Benchmark for Ba2Sb (I4/mmm)

Lattice constant a. Calculations give 5.244 Å with r2SCAN meta-GGA, 5.114 Å with DFT (PBEsol) and 5.288 Å with DFT (PBE). Measurements give 5.22 Å (La2Sb type, X-ray diffraction).

Density. Calculations give 5.03 g/cm³ with r2SCAN meta-GGA, 5.35 g/cm³ with DFT (PBEsol), 4.945 g/cm³ with DFT (PBE) and 5.15 g/cm³ with r²SCAN+rVV10. Experiment gives 5.23 g/cm³ (La2Sb type, X-ray diffraction).

Lattice constant c. Calculations give 19.04 Å with DFT (PBE), 18.77 Å with DFT (PBEsol) and 19.02 Å with r2SCAN meta-GGA. Measurements give 18.46 Å (La2Sb type, X-ray diffraction).